First-principles data

NiAlSi (space group Cmce, #64) by r2SCAN meta-GGA => crystallographic density Dx 4.63 g/cc, ΔE vs. competing phases 99 meV atom⁻¹, cohesive energy 4.73 eV atom⁻¹, N(EF) 0.27 per eV per atom
Ru2ZrGe (space group Fm-3m), (331) surface by r2SCAN+rVV10 => surface energy per unit area 2.7 J/m²